r2SCAN run on K4U3O16As2 (P21/c) finished: m*h,a = 3.9 m_0
r2SCAN run on Pd8NiCo2 (C2/m) finished: atomic volume = 14.1 Å³/atom
r2SCAN+rVV10 run on Tl3Cs2Cl5 (C2/m) finished: mean energy of the filled chlorine 3p states measured from the valence band edge = -1.64 eV
GW (G₀W₀@r2SCAN) run on NbScSr2O6 (C2/m) finished: calculated energy gap = 5.04 eV